cobalt disilicide (CoSi2) [Fm-3m, no. 225], free-standing 1.84 nm thick (111) film, 18 atomic layers, both faces Si-terminated and cut 0.77 Å above the next Co layer, 300 K, current along [1-21] / r²SCAN (remark: not checked against measurements) / ballistic conductance per unit width at E − EF = -0.2 eV 19.4 G₀/nm / ballistic conductance per unit width at E − EF = -0.1 eV 19.6 G₀/nm / ballistic conductance per unit width at E − EF = +0.1 eV 18.5 G₀/nm / ballistic conductance per unit width at E − EF = +0.2 eV 15.7 G₀/nm
ruthenium metal (Ru) [P63/mmc, no. 194], free-standing 2.35 nm thick (0001) film, 11 atomic layers, 300 K, current along [11-20] / PBEsol + non-self-consistent spin-orbit coupling on rescaled r2SCAN geometries (remark: not checked against measurements) / ballistic conductance per unit width at E − EF = -0.2 eV 44.5 G₀/nm / ballistic conductance per unit width at E − EF = -0.1 eV 44.3 G₀/nm / ballistic conductance per unit width at E − EF = +0.1 eV 48.3 G₀/nm / ballistic conductance per unit width at E − EF = +0.2 eV 49.3 G₀/nm
copper (Cu) [Fm-3m, no. 225], free-standing 1.86 nm thick (111) film, 9 atomic layers, with 9 H atoms/nm² adsorbed in an ordered layer on the top face, 300 K, current along [10-1] / r²SCAN (remark: not checked against measurements) / width-normalized ballistic conductance 19.0 G₀/nm / ballistic conductance normalised to cross-sectional area 0.792 ×10¹⁵ S/m² / ballistic conductance per unit area normalised by its bulk value 0.674 / conductivity relative to bulk at the same constant relaxation time 0.498 / ballistic conductance normalised by that of the bare film for the same transport direction 0.668
iridium (Ir) [Fm-3m, no. 225], free-standing 0.77 nm thick (100) film, 4 atomic layers, 300 K, current along [011] / RPBE on rescaled r2SCAN geometries (remark: not checked against measurements) / ballistic conductance per unit width at E − EF = -0.2 eV 19.8 G₀/nm / ballistic conductance per unit width at E − EF = -0.1 eV 22.0 G₀/nm / ballistic conductance per unit width at E − EF = +0.1 eV 20.4 G₀/nm / ballistic conductance per unit width at E − EF = +0.2 eV 17.2 G₀/nm